formula  case  theory  remark  result
sulfur–technetium neutral-atom pair in isolation  pair energy minus the sum of the isolated-atom energies, lowest state found  scalar-relativistic ωB97M-V  not checked against measurements  interaction energy at a separation of 1.2 Å 39.75 eV; interaction energy at a separation of 1.3 Å 23.78 eV; interaction energy at a separation of 1.4 Å 13.23 eV; interaction energy at a separation of 1.5 Å 6.457 eV; interaction energy at a separation of 1.6 Å 2.199 eV; interaction energy at a separation of 1.8 Å -2.258 eV
rhenium–gold neutral-atom pair in isolation  pair energy minus the sum of the isolated-atom energies, lowest state found  scalar-relativistic CCSD(T)  not checked against measurements  interaction energy at a separation of 0.45 Å 7782.3 eV; interaction energy at a separation of 0.5 Å 5439.5 eV; interaction energy at a separation of 1 Å 321.2 eV
boron–rhodium neutral-atom pair in isolation  pair energy minus the sum of the isolated-atom energies, lowest state found  scalar-relativistic r2SCAN  not checked against measurements  interaction energy at a separation of 0.4 Å 884.7 eV; interaction energy at a separation of 0.45 Å 638.0 eV; interaction energy at a separation of 0.5 Å 472.0 eV; interaction energy at a separation of 0.6 Å 270.8 eV; interaction energy at a separation of 0.7 Å 158.0 eV; interaction energy at a separation of 0.8 Å 89.88 eV
lanthanum–osmium neutral-atom pair in isolation  pair energy minus the sum of the isolated-atom energies, lowest state found  scalar-relativistic r2SCAN  not checked against measurements; r2SCAN's free La atom has a configuration that isn't the lowest in CCSD(T); lacks spin-orbit coupling, which matters here  interaction energy at a separation of 1.1 Å 191.5 eV; interaction energy at a separation of 1.2 Å 116.1 eV; interaction energy at a separation of 1.3 Å 69.17 eV; interaction energy at a separation of 1.4 Å 39.77 eV; interaction energy at a separation of 1.5 Å 21.25 eV; interaction energy at a separation of 1.6 Å 9.639 eV
an isolated pair of neutral Kr and Zr atoms  lowest electronic state found, relative to the separate atoms  scalar-relativistic MP2  not checked against measurements  interaction energy at a separation of 0.8 Å 446.7 eV; interaction energy at a separation of 0.9 Å 293.1 eV; interaction energy at a separation of 1 Å 195.4 eV; interaction energy at a separation of 1.1 Å 132.1 eV; interaction energy at a separation of 1.2 Å 91.04 eV; interaction energy at a separation of 1.3 Å 62.00 eV
an isolated pair of neutral N and Pt atoms  lowest electronic state found, relative to the separate atoms  scalar-relativistic PBE0  not checked against measurements  interaction energy at a separation of 0.2 Å 8552.5 eV; interaction energy at a separation of 0.25 Å 5270.6 eV; interaction energy at a separation of 0.3 Å 3433.9 eV; interaction energy at a separation of 0.35 Å 2302.1 eV; interaction energy at a separation of 0.4 Å 1594.3 eV; interaction energy at a separation of 0.45 Å 1138.6 eV
germanium–lutetium neutral-atom pair in isolation  pair energy minus the sum of the isolated-atom energies, lowest state found  scalar-relativistic r2SCAN  not checked against measurements  interaction energy at a separation of 0.35 Å 7956.2 eV; interaction energy at a separation of 0.4 Å 5361.9 eV; interaction energy at a separation of 0.45 Å 3749.1 eV; interaction energy at a separation of 0.5 Å 2692.5 eV; interaction energy at a separation of 0.6 Å 1442.2 eV; interaction energy at a separation of 0.7 Å 788.6 eV
titanium–gallium neutral-atom pair in isolation  pair energy minus the sum of the isolated-atom energies, lowest state found  scalar-relativistic LDA  not checked against measurements  interaction energy at a separation of 1.2 Å 37.12 eV; interaction energy at a separation of 1.3 Å 23.50 eV; interaction energy at a separation of 1.4 Å 14.86 eV; interaction energy at a separation of 1.5 Å 9.032 eV; interaction energy at a separation of 1.6 Å 5.186 eV; interaction energy at a separation of 1.8 Å 1.026 eV
zirconium–iodine neutral-atom pair in isolation  pair energy minus the sum of the isolated-atom energies, lowest state found  scalar-relativistic CCSD(T)  not checked against measurements  interaction energy at a separation of 0.35 Å 8317.9 eV; interaction energy at a separation of 0.4 Å 5705.5 eV; interaction energy at a separation of 0.45 Å 4090.1 eV; interaction energy at a separation of 0.5 Å 3044.0 eV; interaction energy at a separation of 0.6 Å 1764.3 eV; interaction energy at a separation of 0.7 Å 1035.9 eV
an isolated pair of neutral H and Fe atoms  lowest electronic state found, relative to the separate atoms  scalar-relativistic LDA  not checked against measurements  interaction energy at a separation of 0.25 Å 392.6 eV; interaction energy at a separation of 0.3 Å 257.8 eV; interaction energy at a separation of 0.35 Å 173.5 eV; interaction energy at a separation of 0.4 Å 119.5 eV; interaction energy at a separation of 0.45 Å 84.04 eV; interaction energy at a separation of 0.5 Å 60.24 eV
iron–niobium neutral-atom pair in isolation  pair energy minus the sum of the isolated-atom energies, lowest state found  scalar-relativistic ωB97M-V  not checked against measurements  interaction energy at a separation of 0.6 Å 963.9 eV; interaction energy at a separation of 0.7 Å 526.1 eV; interaction energy at a separation of 0.8 Å 288.6 eV; interaction energy at a separation of 0.9 Å 163.2 eV; interaction energy at a separation of 1 Å 94.07 eV; interaction energy at a separation of 1.1 Å 54.22 eV
chlorine–yttrium neutral-atom pair in isolation  pair energy minus the sum of the isolated-atom energies, lowest state found  scalar-relativistic r2SCAN  not checked against measurements  interaction energy at a separation of 1.1 Å 82.72 eV; interaction energy at a separation of 1.2 Å 55.44 eV; interaction energy at a separation of 1.3 Å 37.16 eV; interaction energy at a separation of 1.4 Å 23.71 eV; interaction energy at a separation of 1.5 Å 14.35 eV; interaction energy at a separation of 1.6 Å 7.832 eV